First-principles data

LAK on r2SCAN geometries predicts that an O atom (bonded to 3 Ga; 3.03 Å from the defect) at an O vacancy (charge 0; the missing O was bonded to 3 Ga; nearest metals Ga at 1.5 Å, Ga at 1.8 Å, Ga at 2.4 Å, Zn at 3.2 Å and Ga at 3.5 Å) in amorphous Ga-Zn oxide (Ga:Zn = 5:1) (remark: such values missed their lab check; a learned potential made the glass) has a quadrupole coupling C_Q of ¹⁷O of 5.50 MHz.

r2SCAN meta-GGA predicts that an O atom (bonded to 2 In and 1 Ga; 2.77 Å from the defect) at an O vacancy holding one H (charge +1; as H on metal; the missing O was bonded to 4 In; nearest metals In at 2.1 Å, In at 2.3 Å, In at 2.5 Å, In at 2.6 Å and Ga at 3.3 Å) in a-InGaZnO (In:Ga:Zn = 4:1:1) (remark: such values missed their lab check; a learned potential made the glass) has a quadrupole coupling C_Q of ¹⁷O of 5.66 MHz and a field-gradient asymmetry η of 0.21.

HSE06 on r2SCAN geometries gives an O atom (bonded to 1 In and 2 Zn; 3.98 Å from the defect) at an O vacancy (charge +2; the missing O was bonded to 1 In and 2 Zn; nearest metals Zn at 2.0 Å, In at 2.1 Å, Zn at 2.4 Å, Zn at 3.4 Å and Zn at 3.4 Å) in a-In-Zn-O (cation ratio In:Zn = 1:1) (remark: such values missed their lab check; a learned potential made the glass; includes a lasting rearrangement of the glass) a quadrupole coupling C_Q of ¹⁷O of 5.56 MHz.

r2SCAN meta-GGA gives an O atom (bonded to 4 In; 3.13 Å from the defect) (the higher in coupling of 2 such) at interstitial H (charge -1; as a hydroxyl; nearest metals In at 2.5 Å, In at 2.6 Å, In at 2.7 Å, In at 2.9 Å and In at 3.0 Å) in amorphous In2O3 (remark: such values missed their lab check; a learned potential made the glass; it may ionize in a larger cell; metals trap two of the electrons, and in HSE06 such forms are almost never as stable as charge +1) a quadrupole coupling C_Q of ¹⁷O of -1.52 MHz and a field-gradient asymmetry η of 0.80.

HSE06 on r2SCAN geometries predicts that an O atom (bonded to 4 Zn; 3.22 Å from the defect) at an O vacancy (charge +2; the missing O was bonded to 1 In and 3 Zn; nearest metals Zn at 2.5 Å, In at 2.8 Å, Zn at 2.9 Å, Zn at 3.0 Å and Zn at 3.1 Å) in a-In-Zn-O (cation ratio In:Zn = 1:2) (remark: such values missed their lab check; a learned potential made the glass) has a quadrupole coupling C_Q of ¹⁷O of 2.08 MHz.

HSE06 on r2SCAN geometries predicts that an O atom (bonded to 3 In; 2.92 Å from the defect) at an O vacancy holding one H (charge +1; as H on metal; the missing O was bonded to 4 In; nearest metals In at 2.0 Å, In at 2.2 Å, In at 2.2 Å, In at 2.3 Å and Ga at 3.3 Å) in a-InGaZnO (In:Ga:Zn = 3:2:1) (remark: such values missed their lab check; a learned potential made the glass; the sign means little, as η is near 1) has a quadrupole coupling C_Q of ¹⁷O of 5.61 MHz.

LAK on r2SCAN geometries gives an O atom (bonded to 3 In and 1 Ga; 3.71 Å from the defect) at interstitial H (charge -1; as a hydroxyl; nearest metals In at 2.5 Å, In at 2.5 Å, In at 2.6 Å, In at 2.8 Å and In at 3.2 Å) in amorphous In-Ga oxide (In:Ga = 3:1) (remark: such values missed their lab check; a learned potential made the glass; metals trap two of the electrons, and in HSE06 such forms are almost never as stable as charge +1; includes a lasting rearrangement of the glass) a quadrupole coupling C_Q of ¹⁷O of 3.41 MHz.

r2SCAN meta-GGA gives an O atom (bonded to 1 In, 1 Ga and 2 Zn; to 2 In, 1 Ga and 2 Zn without the defect; 2.93 Å from the defect) at an O vacancy (charge 0; the missing O was bonded to 2 In and 1 Zn; nearest metals Zn at 1.3 Å, In at 2.1 Å, In at 2.2 Å, Ga at 2.9 Å and Ga at 3.0 Å) in a-InGaZnO (In:Ga:Zn = 2:1:3) (remark: such values missed their lab check; a learned potential made the glass) a quadrupole coupling C_Q of ¹⁷O of 4.57 MHz and a field-gradient asymmetry η of 0.54.

LAK on r2SCAN geometries gives an O atom (bonded to 3 In; to 2 In and 1 Ga without the defect; 3.07 Å from the defect) at interstitial H (charge -1; as a hydroxyl; nearest metals Ga at 2.3 Å, Ga at 2.5 Å, In at 2.5 Å, In at 3.2 Å and In at 3.2 Å) in a-In-Ga-O (cation ratio In:Ga = 1:1) (remark: such values missed their lab check; a learned potential made the glass; metals trap two of the electrons, and in HSE06 such forms are almost never as stable as charge +1; includes a lasting rearrangement of the glass) a quadrupole coupling C_Q of ¹⁷O of 2.16 MHz.

r2SCAN meta-GGA gives an O atom (bonded to 2 Ga and 1 Zn; 2.97 Å from the defect) at interstitial H (charge -1; as H on metal; nearest metals Zn at 1.8 Å, In at 2.0 Å, Zn at 2.0 Å, Ga at 3.1 Å and Zn at 3.6 Å) in amorphous In-Ga-Zn oxide (In:Ga:Zn = 1:3:2) (remark: such values missed their lab check; a learned potential made the glass; usually not the lowest form at this charge; includes a lasting rearrangement of the glass) a quadrupole coupling C_Q of ¹⁷O of 5.72 MHz and a field-gradient asymmetry η of 0.48.

LAK on r2SCAN geometries predicts that an O atom (bonded to 3 In and 1 Zn; 3.31 Å from the defect) at an O vacancy (charge +2; the missing O was bonded to 2 In, 1 Ga and 1 Zn; nearest metals Ga at 2.1 Å, Zn at 2.4 Å, In at 2.4 Å, In at 2.7 Å and Ga at 3.0 Å) in a-InGaZnO (In:Ga:Zn = 2:1:2) (remark: such values missed their lab check; a learned potential made the glass; includes a lasting rearrangement of the glass; the sign means little, as η is near 1) has a quadrupole coupling C_Q of ¹⁷O of -1.46 MHz.

r2SCAN meta-GGA predicts that an O atom (bonded to 2 Ga and 1 Zn at 1.83 to 1.97 Å) (the higher in coupling of 2 such) in amorphous Ga-Zn oxide (Ga:Zn = 2:1) (defect-free, quenched sample 4) (remark: such values missed their lab check; a learned potential made the glass) has a quadrupole coupling C_Q of ¹⁷O of 5.83 MHz and a field-gradient asymmetry η of 0.83.